Calculated properties

Crystal  Symmetry  Functional  Volume [Å³/atom]
Rh4CuAg4  Imm2  PBEsol  14.6
monoclinic TaMo  #12  PBEsol  16.4